We ran DFT-PBE on Al substituting for Fe in VFeB2 (Amm2) (1 in 7) and found that its density of states N(E) averaged over approximately E_F ± 0.4 eV is 0.547 states/eV per atom, its spin polarisation in the vicinity of the Fermi level is -6.62 %, its M_tot per cell is 10.85 μ_B and its maximum local spin moment is 1.742 μ_B.

When Al2CS (R-3m) is calculated with DFT-PBE, the volume per atom is 12.2 Å^3/atom.

When the TiCrC2(11-20) surface (No. 166) (d_slab = 8.8 Å) is calculated with DFT-r2SCAN, the surface energy is 2.91 J m⁻².

When P_Te in 1T-titanium ditelluride (substituted fraction x = 1/18) is calculated with PBE+D3(BJ), the substitutional energy is 0.63 eV.

We ran PBE+D3 on ordered CdS0.2Te0.8 (No. 160) (remark: doubtful: it includes the strain energy of another functional's geometry) and found that its E_f is -0.40 eV atom⁻¹.

When the CuGaAsBr(11-20) surface (No. 160) (d_slab = 8.1 Å) is calculated with DFT-PBE, the E_vac − E_CBM is 3.83 eV.

When the (11-20) surface of InGa2Sb2As (P3m1) (8.6 Å film) is calculated with DFT-PBE (remark: doubtful: it includes the strain energy of another functional's geometry), the surface energy is 0.35 J m⁻².

We ran DFT (LDA) on a two-dimensional crystal of Sc2SeTe2 (No. 166) (N = 3 layers) and found that its electron work function is 5.38 eV.